[transition-state theory on rev-vdW-DF2//r2SCAN+rVV10] clean tungsten (110) surface, reaction Ru(chd)(CO)3 → Ru(chd)(CO)2* + CO* (Ru(chd)(CO)3 = tricarbonyl(1,3-cyclohexadiene)ruthenium), 1.13 nm² surface unit cell, gas-phase pressure of 10 Pa (remark: this method missed its lab check on sticking probabilities; the product can fall back, so it assumes a further step that takes 1 s): log10 of the net rate per site in s⁻¹ at 150 °C, ignoring competing reactions = 2.8, log10 of the net rate per site in s⁻¹ at 250 °C, ignoring competing reactions = 2.4, log10 of the net rate per site in s⁻¹ at 350 °C, ignoring competing reactions = 2.1, log10 of the net rate per site in s⁻¹ at 450 °C, ignoring competing reactions = 1.9
[transition-state theory on r2SCAN+rVV10] amorphous SiO₂ with 4.1×10¹⁴ OH/cm², reaction O-H* + WF6 → O-WF5* + HF at a full inhibitor layer of bis(dimethylamino)dimethylsilane (bound by SiMe2(NMe2)2 + H* → SiC4H12N* + C2H7N; 2.1 per nm²), 1.45 nm² surface unit cell, gas-phase pressure of 10 Pa (remark: not checked against measurements; one patch of a glass that a learned potential made; the slab has a lower form; with estimated vibrations): log10 of the net rate per site in s⁻¹ at 250 °C, ignoring competing reactions = -7.3, log10 of the net rate per site in s⁻¹ at 400 °C, ignoring competing reactions = -6.0, log10 of the net rate per site in s⁻¹ at 550 °C, ignoring competing reactions = -5.1
[transition-state theory on r2SCAN+rVV10] amorphous HfO2 with 6.7 OH per nm², reaction [C2H3O2]* + Ru(tmm)(CO)3 → [C2H3O2]Ru(tmm)(CO)2* + CO (Ru(tmm)(CO)3 = tricarbonyl(trimethylenemethane)ruthenium) at a full inhibitor layer of acetic acid (bound by AcOH + OH* → C2H3O2* + H2O; 6.7 per nm²), less one molecule per cell,, 1.19 nm² cell, gas at 10 Pa (remark: not checked against measurements; an unconfirmed saddle; one patch of a glass that a learned potential made; with estimated vibrations): log10 of the net rate per site in s⁻¹ at 150 °C, ignoring competing reactions = -16.3, log10 of the net rate per site in s⁻¹ at 250 °C, ignoring competing reactions = -13.3, log10 of the net rate per site in s⁻¹ at 350 °C, ignoring competing reactions = -11.2
[transition-state theory on rev-vdW-DF2//r2SCAN+rVV10] clean ruthenium (0001) surface, reaction Si(nPr)Cl3 → SiC3H7Cl* + Cl* + Cl* (in which further bonds part too; Si(nPr)Cl3 = trichloro(propyl)silane), 1.01 nm² surface unit cell, gas-phase pressure of 10 Pa (remark: this method missed its lab check on sticking probabilities; other bonds change too): log10 of the net rate per site in s⁻¹ at 150 °C, ignoring competing reactions = 3.8, log10 of the net rate per site in s⁻¹ at 250 °C, ignoring competing reactions = 2.9, log10 of the net rate per site in s⁻¹ at 350 °C, ignoring competing reactions = 2.2, log10 of the net rate per site in s⁻¹ at 450 °C, ignoring competing reactions = 1.8
[transition-state theory on r2SCAN+rVV10] amorphous Si3N4 with 4.3 NH2 and 4.3 NH per nm², reaction N-H* + SiH(NMe2)3 → N-Si(NMe2)3* + H2 (SiH(NMe2)3 = tris(dimethylamino)silane), 1.16 nm² cell, gas at 10 Pa (remark: this method missed its lab check on sticking probabilities; its edge-sharing tetrahedra may be unusually reactive; one patch of a glass that a learned potential made; the adsorbed and transition states count from slightly different forms of the surface; the slab has a lower form; with estimated vibrations): log10 of the net rate per site in s⁻¹ at 150 °C, ignoring competing reactions = -14.4, log10 of the net rate per site in s⁻¹ at 250 °C, ignoring competing reactions = -12.2, log10 of the net rate per site in s⁻¹ at 350 °C, ignoring competing reactions = -10.6, log10 of the net rate per site in s⁻¹ at 450 °C, ignoring competing reactions = -9.5
[transition-state theory on ωB97M-V//r2SCAN+rVV10] amorphous TiO₂ with 4.1×10¹⁴ OH/cm², reaction Hacac → acac* + H* (by O-H scission; Hacac = acetylacetone (enol)), 1.46 nm² surface unit cell, gas-phase pressure of 10 Pa (remark: r2SCAN+rVV10 missed its lab check on sticking probabilities; no saddle was found; one patch of a glass that a learned potential made; the product can fall back, so it assumes a further step that takes 1 s): log10 of the net rate per site in s⁻¹ at 150 °C, ignoring competing reactions = -0.1, log10 of the net rate per site in s⁻¹ at 250 °C, ignoring competing reactions = -2.9, log10 of the net rate per site in s⁻¹ at 350 °C, ignoring competing reactions = -4.7, log10 of the net rate per site in s⁻¹ at 450 °C, ignoring competing reactions = -6.1
[transition-state theory on rev-vdW-DF2//r2SCAN+rVV10] amorphous Al₂O₃ with 7.2×10¹⁴ OH/cm², reaction OH* + PhSH → SPh* + H2O (PhSH = benzenethiol), 1.11 nm² surface unit cell, gas-phase pressure of 10 Pa (remark: this method missed its lab check on sticking probabilities; a lower path may exist; one patch of a glass that a learned potential made; the slab has a lower form): log10 of the net rate per site in s⁻¹ at 150 °C, ignoring competing reactions = -1.4, log10 of the net rate per site in s⁻¹ at 250 °C, ignoring competing reactions = -1.5, log10 of the net rate per site in s⁻¹ at 350 °C, ignoring competing reactions = -1.6, log10 of the net rate per site in s⁻¹ at 450 °C, ignoring competing reactions = -1.7
[transition-state theory on rev-vdW-DF2//r2SCAN+rVV10] amorphous Ta₂O₅ with 4.7×10¹⁴ OH/cm², reaction C3H9Si* + H2 → C3H10Si + H* at a full inhibitor layer of (dimethylamino)trimethylsilane (bound by SiMe3(NMe2) + H* → SiC3H9* + C2H7N; 3.9 per nm²), 1.27 nm² surface unit cell, gas-phase pressure of 10 Pa (remark: r2SCAN+rVV10 missed its lab check on layers' densities and losses; one patch of a glass that a learned potential made; the loss may only thin the layer; the slab has a lower form; with estimated vibrations): log10 of the net rate per site in s⁻¹ at 150 °C, ignoring competing reactions = -25.0, log10 of the net rate per site in s⁻¹ at 250 °C, ignoring competing reactions = -19.7, log10 of the net rate per site in s⁻¹ at 350 °C, ignoring competing reactions = -16.2, log10 of the net rate per site in s⁻¹ at 450 °C, ignoring competing reactions = -13.6
[transition-state theory on rev-vdW-DF2//r2SCAN+rVV10] bare (100) face of TiN, reaction MoO2Cl2 → MoO2Cl* + Cl* at a full inhibitor layer of trimethoxy(phenyl)silane (bound by SiPh(OMe)3 → SiC8H11O2* + CH3O*; 1.1 per nm²), less one molecule per cell,, 1.78 nm² surface unit cell, gas-phase pressure of 10 Pa (remark: not checked against measurements; the product can fall back, so it assumes a further step that takes 1 s; with estimated vibrations): log10 of the net rate per site in s⁻¹ at 250 °C, ignoring competing reactions = -2.6, log10 of the net rate per site in s⁻¹ at 400 °C, ignoring competing reactions = -1.8, log10 of the net rate per site in s⁻¹ at 550 °C, ignoring competing reactions = -1.3
[transition-state theory on rev-vdW-DF2//r2SCAN+rVV10] Si(100)-(2×1), with one H on each dimer atom, reaction RuCpEt(CO)2 → Ru(C5H5)(CO)2* + Et* (opening one of the surface's Si-Si bonds; RuCpEt(CO)2 = dicarbonyl(cyclopentadienyl)(ethyl)ruthenium), 1.18 nm² cell, gas at 10 Pa (remark: this method missed its lab check on sticking probabilities; with estimated vibrations): log10 of the net rate per site in s⁻¹ at 150 °C, ignoring competing reactions = -19.8, log10 of the net rate per site in s⁻¹ at 250 °C, ignoring competing reactions = -16.1, log10 of the net rate per site in s⁻¹ at 350 °C, ignoring competing reactions = -13.5, log10 of the net rate per site in s⁻¹ at 450 °C, ignoring competing reactions = -11.6
[transition-state theory on rev-vdW-DF2//r2SCAN+rVV10] clean molybdenum (110) surface, reaction EtSH → C2H5S* + H* (by C-H scission; EtSH = ethanethiol), 1.12 nm² surface unit cell, gas-phase pressure of 10 Pa (remark: this method missed its lab check on sticking probabilities; assumes that the H is carried off; with estimated vibrations): log10 of the net rate per site in s⁻¹ at 150 °C, ignoring competing reactions = 4.5, log10 of the net rate per site in s⁻¹ at 250 °C, ignoring competing reactions = 4.5, log10 of the net rate per site in s⁻¹ at 350 °C, ignoring competing reactions = 4.4, log10 of the net rate per site in s⁻¹ at 450 °C, ignoring competing reactions = 4.4
[transition-state theory on rev-vdW-DF2//r2SCAN+rVV10] hydroxylated monoclinic ZrO2(-111), with 4.5 bridging OH per nm², reaction O-[C3H9Si]* + HfCl4 → O-HfCl3* + [C3H9Si]Cl at a full inhibitor layer of (dimethylamino)trimethylsilane (bound by SiMe3(NMe2) + H* → SiC3H9* + C2H7N; 3.0 per nm²), less one molecule per cell,, 1.33 nm² cell, gas at 10 Pa (remark: not checked against measurements; with estimated vibrations): log10 of the net rate per site in s⁻¹ at 150 °C, ignoring competing reactions = -1.4, log10 of the net rate per site in s⁻¹ at 250 °C, ignoring competing reactions = 1.4, log10 of the net rate per site in s⁻¹ at 350 °C, ignoring competing reactions = 2.9